DFT results

crystal	symmetry	functional	Ru-site bond distance averaged over the first neighbor shell [Å]
monoclinic Ru$_{2}$PtNiSi$_{4}$	Pm	PBE	2.562